Simulation summary

Crystal  Space group  System  Method  Remark  Surface energy [J/m2]  experiment
Br2Sn (10-11)  P6_3/m  slab thickness = 8.1 Å  LDA  doubtful: it includes the strain energy of another functional's geometry  0.22  -
BaCoNiP2 (100)  I-4m2  slab thickness = 7.6 Å  HSE06  doubtful: it includes the strain energy of another functional's geometry  0.71  -
Fe3Ni2Pt (110)  P4/mmm  slab thickness = 3.6 Å  LDA  doubtful: it includes the strain energy of another functional's geometry  3.08  -
CdGeLi2S4 (010)  Pmn2_1  slab thickness = 13.6 Å  HSE06  -  0.22  -
Pt (111)  -  slab thickness = 9.0 Å  r2SCAN+SOC  -  1.67  Pt (Fm-3m): mean surface energy 2.28 J/m² (polycrystal)
MoZnInF6  P312  (11-20) surface, 8.2 Å film  HSE06  -  0.46  -
InPt2Y (010)  P2_1/m  slab thickness = 8.7 Å  r2SCAN  -  1.39  -
Mg2O3Zn (001)  P4/nmm  slab thickness = 12.7 Å  MS1  doubtful: it includes the strain energy of another functional's geometry  0.60  -
Ca2LaY  P4mm  (110) surface, 5.3 Å film  r2SCAN  -  0.66  -
MoSi2 (001)  Pnma  slab thickness = 12.5 Å  HISS  doubtful: it includes the strain energy of another functional's geometry  3.04  -
Nb5Ru3 (110)  P4/mmm  slab thickness = 11.2 Å  WC  doubtful: it includes the strain energy of another functional's geometry  2.48  -
Hf5RhSb2 (100)  I4/mcm  slab thickness = 10.9 Å  PBEsol  -  1.46  -
Al4CuNi4Pt (010)  Amm2  slab thickness = 7.6 Å  PET-OMat-S (machine-learned potential)  -  1.73  -
BFe (001)  Pnma  slab thickness = 4.0 Å  CHGNet 0.3.0 (machine-learned potential)  -  1.87  -
C4Hf2SiZr (11-20)  P3m1  slab thickness = 3.5 Å  r2SCAN+SOC  doubtful: it includes the strain energy of another functional's geometry  1.65  -
Cu2I3 (010)  Cc  slab thickness = 6.1 Å  BEEF-vdW  doubtful: it includes the strain energy of another functional's geometry  0.16  -
Al2Mo2Ti (100)  P4/mbm  slab thickness = 6.7 Å  r2SCAN  -  2.80  -
WMoGeSi3  Cmcm  (010) surface, 7.9 Å film  HISS  doubtful: it includes the strain energy of another functional's geometry  2.53  -
La2Pd3Zn6 (10-10)  P-62m  slab thickness = 19.8 Å  PET-OMat-S (machine-learned potential)  -  0.90  -
AgGaTe2 (11-20)  R3m  slab thickness = 11.1 Å  PET-MAD-S 1.6 (machine-learned potential)  -  0.16  -
Zn3SSeTe  Imm2  (100) surface, 8.1 Å film  PBEsol  -  0.36  -
Co3Ru (10-10)  P-3m1  slab thickness = 4.4 Å  HSE06  doubtful: it includes the strain energy of another functional's geometry  2.04  -
Y2Pd6B  R-3m  (0001) surface, 18.5 Å film  PET-MAD-S 1.6 (machine-learned potential)  doubtful  1.34  -
Ni3Ta2 (110)  P4/nmm  slab thickness = 6.6 Å  MACE-MPA-0 (machine-learned potential)  -  1.98  -